DFT results

r2SCAN+rVV10 predicts that P63/mmc LiNbO2(0001) on R-3c AlF3(10-11) has a W_sep of 0.494 J/m^2, a closest atomic contact across the interface of 1.91 Å and an interface dipole Δ of -3.06 eV. r2SCAN+rVV10 predicts that a P63/mmc C(0001)/P42/mnm RuO2(110) stack has a W_sep of 0.393 J/m^2, a closest atomic contact across the interface of 2.76 Å and a V_CPD of -1.17 eV. DFT-r2SCAN gives Ti6Ga2H in Fm-3m a crystallographic density Dx of 5.47 g/cm^3, an E_compound − E_competing phases of -1 meV/atom, a cohesive energy (E_coh) of 4.42 eV atom⁻¹ and a density of states at the Fermi level of 0.53 per eV per atom. r2SCAN+rVV10 predicts that a C2/m TaAs2(100)/Cmcm Y3Ge4(001) stack has a W_sep of 2.20 J/m^2, a closest atomic contact across the interface of 2.49 Å and a V_CPD of 0.849 eV.